formula, space group, case, theory, remark, result
pair of neutral Rh and Tl atoms in vacuum, -, "lowest electronic state found, relative to the separated-atom limit", scalar-relativistic PBE0, "not checked against measurements; lacks spin-orbit coupling, which matters here", interaction energy ΔE_int at 1.8 Å 7.319 eV; interaction energy ΔE_int at 2 Å 1.484 eV; interaction energy ΔE_int at 2.2 Å -0.930 eV; interaction energy ΔE_int at 2.4 Å -1.821 eV
gaseous B(OMe)2, -, name: dimethoxoboron, ωB97X-D3(BJ), -, E_ZPE 2.404 eV
amorphous InGaZnO₄ generated with a cooling rate of 270 K/ps, -, "Ga atom (bonded to 4 O; 3.62 Å from the defect) at interstitial H (charge +1; as a hydroxyl; nearest metals Ga at 2.4 Å, Zn at 2.6 Å, Ga at 2.6 Å, In at 2.7 Å and In at 2.7 Å)", LAK on r2SCAN geometries, such values missed their lab check; a learned potential made the glass, C_Q(⁷¹Ga) 20.2 MHz
substitutional N on the O site in amorphous Ga-Zn-O (Ga:Zn = 5:1), -, at an O site with original bond lengths of 1.80 and 1.83 Å (Ga–O) and 2.03 Å (Zn–O), HSE06, "a learned potential made the glass; not checked against measurements, and a related check on crystals missed; a single hole may be bound too weakly; one site in one model", (0/1+) charge transition level below the CBM 1.40 eV; (1-/0) charge transition level below the CBM 1.52 eV; (0/1+) charge transition level above the VBM 2.10 eV; (1-/0) charge transition level above the VBM 1.98 eV
dissociation of SbHCl₂⁻ into SbCl₂ and H⁻ in the gas phase, -, -, ωB97M-V//ωB97X-D3(BJ), not checked against measurements, E_diss at 0 K 3.64 eV
Ir, Fm-3m, "free-standing 0.77 nm thick (100) film, 4 atomic layers, with 6.7 N atoms/nm² adsorbed in an ordered layer on the top face, 300 K, current along [011]", PBEsol on rescaled r2SCAN geometries, not checked against measurements, Sharvin conductance per unit width with EF shifted by -0.2 eV 14.0 G₀/nm; Sharvin conductance per unit width with EF shifted by -0.1 eV 14.0 G₀/nm; Sharvin conductance per unit width with EF shifted by +0.1 eV 12.0 G₀/nm; Sharvin conductance per unit width with EF shifted by +0.2 eV 13.4 G₀/nm
gas-phase dissociative ionization e⁻ + MoCpMe(CO)3 → MoMe(CO)3⁺ + Cp + 2 e⁻, -, -, ωB97M-V//ωB97X-D3(BJ), not checked against measurements, thermodynamic threshold energy at 0 K 11.35 eV
quartz-type germanium oxide, -, "nitrogen dopant on an oxygen site (N_O), charge +1, spin 1, about C1 symmetry, nucleus: Ge with 3 O at 1.71 to 1.73 Å and 1 N at 1.93 Å, 1.93 Å from the atom with the most spin", r2SCAN on HSE06 geometries, "a lower, rearranged state exists; the isotropic part lacks core polarization", ⁷³Ge Fermi contact hyperfine interaction 9.82 MHz; ⁷³Ge axial hyperfine parameter b (defined by A∥ = a + 2b) 0.42 MHz
pair of neutral Sc and Hf atoms in vacuum, -, "lowest electronic state found, relative to the separated-atom limit", scalar-relativistic r2SCAN, not checked against measurements, interaction energy ΔE_int at 0.3 Å 8568.1 eV; interaction energy ΔE_int at 0.35 Å 5707.3 eV; interaction energy ΔE_int at 0.4 Å 3904.1 eV; interaction energy ΔE_int at 0.45 Å 2717.3 eV; interaction energy ΔE_int at 0.5 Å 1937.3 eV; interaction energy ΔE_int at 0.6 Å 1056.9 eV
cleavage of cyclo[CH(SiCl)CHCHCHCH]* to give C5H5* and SiCl* over Si-terminated IrSi(011) (unit cell with b < a < c), -, -, r2SCAN+rVV10//rev-vdW-DF2, the same calculation in rev-vdW-DF2 missed its lab check, activation energy (Ea) relative to the adsorbed reactant state 0.90 eV
monoclinic ZrO2, P21/c, "interstitial C, charge -1, spin 1/2, about C1 symmetry, nucleus: Zr with 7 O at 2.13 to 2.33 Å and 1 C at 2.19 Å, 2.19 Å from the atom with the most spin", PBEsol on HSE06 geometries, this charge is never the stable one, CQ(⁹¹Zr) -21.1 MHz; net unpaired spin inside the atomic Voronoi polyhedron 0.034 electrons
molybdenum(211), -, -, r2SCAN+rVV10, the slab's magnetism may be an artefact, work function Φ 4.17 eV
wurtzite Al0.75Sc0.25N with Mg on 4.17% of the cation sites and Hf on 4.17% of the cation sites, -, "stress-free, one quasi-random Al32Sc12Hf2Mg2N48 cell", r2SCAN, not checked against measurements, a-axis lattice parameter 3.257 Å; c 5.020 Å
diffusion of the Al self-interstitial along the coincidence interface of Al3Sc(111) with Ta-terminated WC-type TaN(0001), -, "matched at 1:4 surface cells, rotated by 0°, TaN strained by -1.6% and -1.6%", r2SCAN, this method missed its lab check; an idealized interface, energy change on moving the defect from bulk Al₃Sc to the boundary (negative if energetically favourable) -1.05 eV
addition channel of the gas-phase WOCl₄ + N₂H₄ reaction leading to W(NH₂NH)(OH)Cl₄, -, -, ωB97M-V//ωB97X-D3(BJ), not checked against measurements, heat of reaction ΔH at 298 K -35.3 kJ mol⁻¹; reaction Gibbs energy ΔrG at 100 °C and 1 bar 29.2 kJ mol⁻¹; reaction Gibbs energy ΔrG at 200 °C and 1 bar 46.1 kJ mol⁻¹; reaction Gibbs energy ΔrG at 300 °C and 1 bar 62.8 kJ mol⁻¹; reaction Gibbs energy ΔrG at 400 °C and 1 bar 79.1 kJ mol⁻¹
pristine α-Al₂O₃(0001), -, "band of the symmetric Si-C stretch of CH3 bonded to Si (mixed with the motion of the slab's own bonds; one mode per cell) at the reacting site after the step SiMe3(NMe2) → SiMe3* + NMe2*, simulation cell of 1.4 nm²", PBEsol, not checked against measurements; the product may have lower forms, IR intensity per cell from the dynamic dipole normal to the surface 3.6 km/mol
a-TiO₂ with an OH site density of 4.1 sites/nm², -, "reaction MoO2Cl2 → MoO2Cl* + Cl*, supercell area of 1.46 nm²", optB88-vdW//r2SCAN+rVV10, not checked against measurements; one patch of a glass that a learned potential made, ΔEr for forming the adsorbed products from the non-interacting reactants -0.92 eV
tungsten monocarbide (WC), "P-6m2, hexagonal", "vacancy-mediated manganese diffusion, substituting for W, as a complex with a vacant W site", RPBE on r2SCAN geometries, the same calculation in r2SCAN missed its lab check, Ea for diffusion at constant cv 3.55 eV
gaseous CuCl(NH3)⁻, -, "doublet, anion of: amminechlorocopper", ωB97X-D3(BJ), -, stockholder (Hirshfeld) charge on Cu -0.18 e; stockholder (Hirshfeld) charge on Cl -0.53 e; Hirshfeld charge of the ammine ligand -0.29 e; Hirshfeld atomic spin population of copper 0.45; Hirshfeld atomic spin population of chlorine 0.01; integrated Hirshfeld spin density on the NH₃ ligand 0.54
4H-carborundum, "P6₃mc, hexagonal", "oxygen-boron pair (O_C–B_Si), 4H polytype, charge 0, spin 1/2, on the hexagonal site of C and the quasi-cubic site of Si, about Cs symmetry, nucleus: O with 3 Si at 1.83 to 1.85 Å, part of the defect, 2.79 Å from the atom with the most spin", HSE06, -, principal component of A(¹⁷O) with the smallest absolute value -91.2 MHz; principal component of A(¹⁷O) with the second-largest magnitude -91.8 MHz; largest-magnitude principal value of the ¹⁷O hyperfine tensor -95.3 MHz; core correction A1c to the ¹⁷O Fermi-contact hyperfine coupling -1.28 MHz
W17O47, P2/m, -, r2SCAN+rVV10//rev-vdW-DF2, not checked against measurements; its phonons are doubtful; open d shells are described poorly without a U, "Gibbs energy of formation, harmonic approximation, 200 °C, O₂ pressure 1 bar, from solid W -1.989 eV/atom; Gibbs energy of formation, harmonic approximation, 300 °C, O₂ pressure 1 bar, from solid W -1.923 eV/atom; Gibbs energy of formation, harmonic approximation, 400 °C, O₂ pressure 1 bar, from solid W -1.857 eV/atom"
dissociation of adsorbed P2 to 2 adsorbed P atoms on the Si termination of PtSi(011) (cell with b < a < c), -, -, RPBE//rev-vdW-DF2, not checked against measurements, ΔEr (each adsorbed species calculated separately) 0.77 eV
CaF2, Fm-3m, Ni on Ca's site, HSE06, this charge state isn't settled, "closest nickel–fluorine distance, charge state 0 2.11 Å; distance of the Ni atom from the lattice site, charge 0 0.00 Å; closest nickel–fluorine distance, charge state -1 2.02 Å; distance of the Ni atom from the lattice site, charge -1 1.09 Å; closest nickel–fluorine distance, charge state -3 2.15 Å; distance of the Ni atom from the lattice site, charge -3 1.13 Å"
a free-standing (-111) film of 2 cation layers cut from monoclinic (P21/c) HfO2, -, "in-plane lattice relaxed, with areas as cut, bare", r2SCAN+rVV10, not checked against measurements, average cation Bader charge in cation layer 1 from the surface (averaged over both surfaces) 2.62 e
α-quartz SiO2, P3221, "Au on Si's site, charge -3, atom: O with 1 Si at 1.54 Å, 2.6 Å from the defect", HSE06 ΔSCF on r2SCAN geometries, such values missed their lab check, change in oxygen 1s binding energy from its perfect-crystal value -6.41 eV
gaseous IrO2F, -, name: fluorodioxoiridium, PBE0-D3(BJ)//ωB97X-D3(BJ), not checked against measurements, adiabatic ionization energy (AIE) 10.78 eV; VEA 2.36 eV; electron affinity E(optimized neutral) − E(optimized anion) 2.67 eV; anion VDE 2.94 eV
A-lanthanum(III) oxide, -, "oxygen-hydrogen pair (Oᵢ–Hᵢ), charge 0, spin 1/2, about Cs symmetry, nucleus: La with 7 O at 2.30 to 3.00 Å and 1 H at 2.70 Å, 2.54 Å from the atom with the most spin, mean of 2 alike", PBEsol on HSE06 geometries, this charge is never the stable one; the isotropic part lacks core polarization, A_iso(¹³⁹La) -18.1 MHz; anisotropic HF constant b of ¹³⁹La (defined by A∥ = a + 2b) -0.43 MHz
gaseous PdCp(allyl)⁻, -, "doublet, rearranged, anion of: (allyl)(cyclopentadienyl)palladium", ωB97X-D3(BJ), -, stockholder (Hirshfeld) charge on Pd 0.49 e; Hirshfeld atomic spin population of palladium 0.50
gaseous SiH3(NC4H8), -, name: (pyrrolidino)silane, binary-encounter-Bethe (BEB) theory on Hartree-Fock orbitals with an ωB97M-V threshold, not checked against measurements, ionization rate constant Kiz for Maxwellian electrons at Te = 2 eV 4.2e-16 m³/s; ionization rate constant Kiz for Maxwellian electrons at Te = 3 eV 3.1e-15 m³/s; ionization rate constant Kiz for Maxwellian electrons at Te = 5 eV 2e-14 m³/s; ionization rate constant Kiz for Maxwellian electrons at Te = 10 eV 1.1e-13 m³/s
tetragonal perovskite barium titanium oxide, -, gallium dopant on a titanium site (Ga_Ti), DD-RSH-CAM, the perfect host is probably unstable at 0 K; a further charge may be stable; this method missed its lab check, upper limit of the stable charge-state range 1 e; lowest stable net charge -1 e
BPSG with an atomic ratio B:P:Si = 3:2:14 (modeled as Si₂₈B₆P₄O₇₅), -, "reaction P=O + HF → P(F)-OH of one molecule with one P=O bond, at one 1.45 Å bond picked as typical, with the attacked P bonded to O at 1.45, O at 1.54, O at 1.57 and O at 1.60 Å, and the double bond's O to 1 P, in the product", r2SCAN+rVV10, the glass is a bond-switching model, Bader charge on P at the site of attack 3.81 e; Bader charge of the double-bond O -1.38 e; Bader charge on the F atom of the molecule -0.82 e; net Bader charge on the transferring H 0.66 e
gaseous TaHF4, -, -, PBE0-D3(BJ), -, "dipole moment of the molecule, μ 0.17 D; orbital energy of the HOMO -10.06 eV; theoretical frontier orbital energy gap 7.68 eV; zero-point correction 43.2 kJ mol⁻¹; S⦵(298 K) 340 J/(mol K); harmonic vibrational frequency of the most intense IR band 669 cm⁻¹"